DFT results

| formula | space group | system | theory | remark | ⁹¹Zr quadrupole coupling constant C_Q [MHz] |
|---|---|---|---|---|---|
| monoclinic HfO2 | P21/c | Zr on Hf's site next to interstitial H, charge 0, spin 1/2, about C1 symmetry, nucleus: Zr with 7 O at 2.14 to 2.25 Å and 1 H at 2.34 Å, part of the defect and with the most spin | PBEsol on HSE06 geometries | not checked against measurements; this charge is never the stable one | 13.7 |